Calculated properties

The (101) surface of V5Cr4Ni (space group P4/mmm) (11.3 Å film) was studied in GGA-PBEsol, where its work function Φ equals 3.8 eV.